First-principles data

the (100) LaCoNiP2 surface in I-4m2 (7.6 Å thick film) was studied in HSE12, where its calculated band gap equals 0.00 eV.
the (100) PbTi2O5 surface in Pmmn (5.6 Å thick film) was studied in r²SCAN, where its VBM depth below vacuum equals 5.57 eV.